First-principles data

- HfO2 (space group Pca21), C on Hf's site: HSE06 (remark: a further charge may be stable; the carriers may be the host's own; a charge may not be stable) maximum stable charge state 4 e
- beta-Ga2O3 (space group C2/m), Si on O's site, on the 4i site with 3 Ga neighbours at a mean 1.87 Å: r²SCAN with HSE06 band edges (remark: a lower state may be missing; a further charge may be stable) maximum stable charge state 4 e, lowest stable charge state 0.00 e
- HfZrO4 (space group P-1), Y on Zr's site, an ordered alloy: r²SCAN with HSE06 band edges (remark: this method missed its lab check) maximum stable charge state 1 e, lowest stable charge state -1 e
- zinc-blende InSb (space group F-43m), Mg on In's site: DD-RSH-CAM (remark: this method missed its lab check) maximum stable charge state 0.00 e, lowest stable charge state -1 e
- tetragonal rutile stannic oxide, Cl substituting for O (Cl_{O}): HSE06 (remark: a further charge may be stable; this method missed its lab check) maximum stable charge state 1 e, lowest stable charge state 0.00 e
- zinc-blende GaAs (space group F-43m), Ge on Ga's site: HSE06 (remark: this method missed its lab check) maximum stable charge state 1 e, lowest stable charge state 0.00 e
- zinc-blende InP (space group F-43m), I on P's site: HSE06 maximum stable charge state 2 e, lowest stable charge state 0.00 e
- zinc-blende aluminium phosphide, Ru substituting for Al (Ru_{Al}): HSE06 maximum stable charge state 1 e, lowest stable charge state -1 e
- NH2-for-Se substitution in a suspended 2H-MoSe2 monolayer: dielectric-dependent range-separated hybrid r²SCAN highest stable charge state 1 e, most negative stable charge state -1 e
- Ta3N5 (tritantalum pentanitride) (space group Cmcm), C substituting for N (C_{N}), on the 4c site with 4 Ta neighbours at a mean 2.14 Å: HSE06 (remark: a lower state may be missing; a further charge may be stable; not checked against measurements) maximum stable charge state 5 e, lowest stable charge state -1 e
- ferroelectric LiTaO3 (space group R3c), Zn on Li's site: r²SCAN with HSE06 band edges (remark: a further charge may be stable; this method missed its lab check) maximum stable charge state 1 e, lowest stable charge state 0.00 e
- ferroelectric LN, P substituting for Li (P_{Li}): DD-RSH-CAM (remark: a further charge may be stable) maximum stable charge state 4 e, lowest stable charge state 0.00 e
- Pb2ZrTiO6 (lead zirconate titanate 50/50) (space group R3m), F substituting for O (F_{O}), on the 9b site with 1 Ti + 1 Zr neighbours at a mean 2.05 Å: DD-RSH-CAM (remark: a further charge may be stable; this method missed its lab check) maximum stable charge state 1 e, lowest stable charge state 0.00 e
- A-lanthanum(III) oxide, Ar interstitial (Ar_{i}): HSE06 (remark: the carriers may be the host's own; a lower state may be missing; the guest may have taken a host atom's site; a further charge may be stable; this method missed its lab check) maximum stable charge state 2 e
- Al7N8Sc (space group Cm), Ru substituting for Al (Ru_{Al}), an ordered alloy, on the 2a site with 4 N neighbours at a mean 1.91 Å: r²SCAN with HSE06 band edges (remark: the carriers may be the host's own; a charge may not be stable) maximum stable charge state 3 e
- Si (elemental silicon), Na interstitial (Na_{i}): r²SCAN with HSE06 band edges (remark: a lower state may be missing) maximum stable charge state 1 e, lowest stable charge state 0.00 e
- AlAs (aluminium arsenide), W interstitial (W_{i}): HSE06 (remark: a lower state may be missing; a charge may not be stable; this method missed its lab check) maximum stable charge state 3 e
- GeSi3 (space group P-4m2), interstitial N, an ordered alloy: DD-RSH-CAM (remark: a lower state may be missing; a charge may not be stable; this method missed its lab check) maximum stable charge state 1 e, lowest stable charge state -1 e
- cubic Sc2O3 (space group Ia-3), W on Sc's site, on the 8a site with 6 O neighbours at a mean 2.12 Å: DD-RSH-CAM maximum stable charge state 3 e, lowest stable charge state -1 e
- YAl3N4 (space group Cm), Cr on Al's site, an ordered alloy, on the 2a site with 4 N neighbours at a mean 1.95 Å: HSE06 (remark: a further charge may be stable; this method missed its lab check) maximum stable charge state 3 e, lowest stable charge state -1 e
- h-BN (space group P63/mmc), Sr on B's site: r²SCAN+rVV10 with HSE06 band edges (remark: this method missed its lab check) maximum stable charge state 1 e, lowest stable charge state -1 e
- ZnO (zinc(II) oxide), Zr substituting for Zn (Zr_{Zn}): DD-RSH-CAM (remark: a further charge may be stable) maximum stable charge state 2 e, lowest stable charge state 0.00 e
- rhombohedral Sb2Te3 (space group R-3m), interstitial Na: r²SCAN+rVV10 with HSE06 band edges (remark: a lower state may be missing; this method missed its lab check) maximum stable charge state 1 e, lowest stable charge state 0.00 e
- Si2CN4 (silicon carbodiimide nitride) (space group Aea2), H substituting for N (H_{N}), on the 8b site with 1 C neighbours at a mean 1.21 Å: HSE06 (remark: a further charge may be stable) maximum stable charge state 2 e
- MgO (magnesia), Pd interstitial (Pd_{i}): DD-RSH-CAM (remark: a lower state may be missing; this method missed its lab check) maximum stable charge state 3 e
- normal spinel magnesium aluminum oxide, H interstitial (H_{i}): HSE06 (remark: a lower state may be missing) maximum stable charge state 1 e, lowest stable charge state -1 e
- cubic boron monoarsenide (space group F-43m), Ni interstitial (Ni_{i}): HSE06 (remark: a lower state may be missing; a further charge may be stable; this method missed its lab check) maximum stable charge state 1 e, lowest stable charge state 0.00 e
- B-tantalum(V) oxide, Ce substituting for Ta (Ce_{Ta}): r²SCAN with HSE06 band edges (remark: not checked against measurements) maximum stable charge state 1 e, lowest stable charge state -2 e
- tetragonal lead titanium oxide, Ni substituting for Pb (Ni_{Pb}): HSE06 (remark: this method missed its lab check) maximum stable charge state 1 e
- Ge (germanium), K interstitial (K_{i}): HSE06 (remark: a lower state may be missing; this method missed its lab check) maximum stable charge state 1 e, lowest stable charge state 0.00 e
- ZnSe (zinc(II) selenide), Cr substituting for Zn (Cr_{Zn}): HSE06 (remark: this method missed its lab check) maximum stable charge state 1 e, lowest stable charge state -1 e
- zinc-blende GeSi, Ni substituting for Ge (Ni_{Ge}): r²SCAN with HSE06 band edges (remark: a further charge may be stable; this method missed its lab check) maximum stable charge state 0.00 e